Rb2MgF6 in P2/m, monoclinic / PBE0 / computed VBM–CBM gap: 5.0 eV
BaZn2Sb2 in Pnma, orthorhombic / HSEsol / computed VBM–CBM gap: 0.3 eV
SrThV2O8 in I-4m2, tetragonal / DD-r2SCANH with spin-orbit coupling / computed VBM–CBM gap: 5.7 eV
BeThO3 in R-3c, rhombohedral / HSE06 / computed VBM–CBM gap: 6.2 eV